{"compound": "bare (001) surface of monoclinic HfO2", "system": "surface Hf atom (bonded to 5 O, and to Cl of the adsorbate; 0.9 Å below the adsorbate-free surface's top heavy atom; one of 2 alike) beside intact adsorbed AlCl3, coverage 0.95 per nm²", "method": "r2SCAN on r2SCAN+rVV10 geometries", "remark": "the surface is metastable, as it has a lower form; at best metastable, as a reacted form is lower", "initial-state Bader charge of Hf (no core hole) [e]": 2.59, "Hf Bader charge (core-hole state, incl. hole charge) [e]": 2.70, "initial-state Hf 4f7/2 CLS range over like atoms (max − min) [eV]": 0.11}